Simulation summary

a-SiO2 (4.1 OH/nm²), surface O atom (bonded to Si, and to Al of the adsorbate; level with the adsorbate-free surface's top heavy atom; one of 2 alike) beside the adsorbed product of the step O-H* + O-AlMe2* → (O)2AlMe* + CH4 (earlier: AlMe3 monomer binds at O-H and loses Me as CH4), coverage 0.69 per nm² by HSE06 ΔSCF on r2SCAN+rVV10 geometries (remark: its lab check passed, but had no case like this; one small patch, and a learned potential made the glass; the surface is metastable, as it has a lower form; the product may have lower forms) -> core-level O 1s binding energy (from the vacuum level of the adsorbate-free surface, calibrated to one measured line) 537.67 eV, core-level O 1s binding-energy shift (relative to the substrate's own line) -0.50 eV
a-Al2O3 (7.2 OH/nm²), surface O atom (bonded to H and Al, and to C of the adsorbate; 1.4 Å below the adsorbate-free surface's top heavy atom) beside intact adsorbed CH2, coverage 0.90 per nm² by HSE06 ΔSCF on r2SCAN+rVV10 geometries (remark: one small patch, and a learned potential made the glass; the surface is metastable, as it has a lower form; at best metastable, as a reacted form is lower; a bond of the surface opens) -> core-level O 1s binding energy (from the vacuum level of the adsorbate-free surface, calibrated to one measured line) 538.22 eV, core-level O 1s binding-energy shift (relative to the substrate's own line) 2.23 eV
hydroxylated monoclinic HfO2(-111) surface (2.3 terminal OH/nm², 2.3 bridging OH/nm²), surface O atom (bonded to 3 Hf, and to Hf of the adsorbate; 1.3 Å below the adsorbate-free surface's top heavy atom) beside intact adsorbed HfBr4, coverage 0.76 per nm² by HSE06 ΔSCF on r2SCAN+rVV10 geometries (remark: its lab check passed, but had no case like this; at best metastable, as a reacted form is lower; a bond of the surface opens) -> core-level O 1s binding energy (from the vacuum level of the adsorbate-free surface, calibrated to one measured line) 535.49 eV, core-level O 1s binding-energy shift (relative to the substrate's own line) 0.30 eV